Calculated properties

1. O vacancy near the interface of amorphous HfO₂ on monolayer WSe₂, 5.0 Å deep in the a-HfO₂ layer measured from interface 2, bonded to 3 Hf: HSE06+D3(BJ) (remark: one site in one model; one charge is only metastable; the defect moves or rebonds away from this site; a lower structure may be missing; this method missed its lab check) transition level above valence band of monolayer WSe2 (+2/+1) 2.10 eV, transition level below conduction band of monolayer WSe2 (+2/+1) -0.35 eV, transition level above valence band of amorphous HfO2 (+2/+1) 4.41 eV, transition level below conduction band of amorphous HfO2 (+2/+1) 1.15 eV, transition level above valence band of monolayer WSe2 (+2/0) 1.92 eV, transition level below conduction band of monolayer WSe2 (+2/0) -0.17 eV